* vacancy on an As site with H incorporated, near the interface of Al$_{2}$O$_{3}$ on InAs(001) with In termination, 2.0 Å inside InAs from interface 1, the cation-terminated top InAs (001) surface capped by Al$_{2}$O$_{3}$: DFT-HSE06 (remark: one site in one model; a metastable level; includes a wider rearrangement of the stack; its depth differs with its charge; this method missed its lab check) E(+1/0) − E$_{V}$, with E$_{V}$ of InAs 0.20 eV
* As_In defect near the interface between HfO$_{2}$ and In-terminated InAs(001), 6.7 Å into the InAs from interface 2, the lower cation-terminated (001) face of InAs against HfO2, at a site bonded to 4 As: TASK (remark: one site in one model; the same calculation in HSE06 missed its lab check) E(+2/+1) − E$_{V}$, with E$_{V}$ of InAs 0.29 eV, E(+1/0) − E$_{V}$, with E$_{V}$ of InAs 0.57 eV